crystal; space group; method; calculated band gap E_g [eV]
Ag4HfSe4; I-42m, no. 121; HSE06; 1.85